Calculated properties

Compound & Case & Method & Remark & ΔE_seg (reference: same defect in bulk RhAl, negative = segregation favored) [eV] \\
\hline
diffusion of the interstitial N along the Σ3 (111)[1-10] symmetric tilt grain boundary in CsCl-type RhAl & - & r2SCAN & not checked against measurements & -1.29 \\
diffusion of the Al self-interstitial along the coincidence interface of RhAl(110) with O-terminated α-quartz SiO2(0001) & matched at 10:6 surface cells, rotated by 0°, SiO2 strained by 0.9% and -1.1% & PBEsol & the same calculation in r2SCAN missed its lab check; an idealized interface & -10.08 \\